DFT results

HSE06 on r2SCAN geometries gives the Mo recoil in MoS2 (moly disulfide) (2H polytype, 6-fold S-coordinated, 150-atom supercell at 0 K, r2SCAN+rVV10 lattice constants, recoil ~3° off a bond axis, pointing away from that neighbour, 42° from the nearest bond direction, 47° from the c axis, impact parameter 1.3 Å to the S atom 3.8 Å ahead, single trajectory at a 27.1 eV recoil) (remark: not checked against measurements) a stored energy E_stored of the displacement damage after structural relaxation of 9.45 eV.
r2SCAN predicts that the As recoil in InGaAs2 (CuAu-type ordered zinc blende, 2 Ga + 2 In nearest neighbours, 144-atom supercell, 0 K, PKA ≈3° from [1-11] and 5° from the nearest bond, impact parameter 0.2 Å to the Ga atom 2.5 Å ahead along the path, single trajectory at E_PKA = 9.95 eV) (remark: not checked against measurements) has a stored energy E_stored of the displacement damage after structural relaxation of 4.66 eV.
r2SCAN gives the Se recoil in WSe2 (tungsten(IV) selenide) (2H polytype, coordination 3 to W, 150-atom box at 0 K, r2SCAN+rVV10-relaxed lattice, recoil direction about 3° from [0001], 47° away from a neighbour bond, impact parameter 0.2 Å relative to the Se atom 3.3 Å ahead, single 42.8 eV recoil trajectory) (remark: not checked against measurements; run without spin, though a magnetic state lies lower) a stored energy E_stored of the displacement damage after structural relaxation of 8.15 eV.
HSE06 on r2SCAN geometries gives a recoiling Al atom in AlAs (F-43m) (bonded to 4 As, 144-atom cell at 0 K, kicked about 3° off [110], 38° from pointing at a bonded neighbour, on a line that passes 0.2 Å from the Al atom 4.0 Å ahead, one trajectory after a recoil of 11.9 eV) (remark: not checked against measurements) a stored energy E_stored of the displacement damage after structural relaxation of 5.48 eV.
r2SCAN predicts that the Sb recoil in AlSb (aluminium antimonide) (#216) (PKA coordinated by 4 Al, 144-atom supercell, 0 K, recoil direction [1 0.08 0.09], 55° from the direction to a bonded neighbor, impact parameter 1.6 Å with the Al atom 4.9 Å ahead, single trajectory, PKA energy 14.3 eV) (remark: not checked against measurements) has a stored energy E_stored of the displacement damage after structural relaxation of 7.29 eV.
HSE06 on r2SCAN geometries predicts that a recoiling Si atom in Si2N2O (sinoite structure, axes c < b < a, bonded to 3 N and 1 O, 200-atom cell at 0 K, kicked about 3° off [010], 31° from pointing at a bonded neighbour, on a line that passes 0.9 Å from the N atom 1.5 Å ahead, one trajectory after a recoil of 51.4 eV) (remark: not checked against measurements) has a stored energy E_stored of the displacement damage after structural relaxation of 14.20 eV.